Computed values

crystal; case; theory; remark; C 1s core-level binding energy (CLBE, Fermi-level reference, aligned to one measured peak) [eV]
clean (100) surface of TiN; "C atom (bonded to 2 H, N and C; one of 3 alike) of intact adsorbed NEt3, 0.86 nm⁻² coverage"; PBEsol ΔSCF on r2SCAN+rVV10 geometries; "its lab check passed, but had no case like this; the hole is probably overscreened in this small cell"; 287.04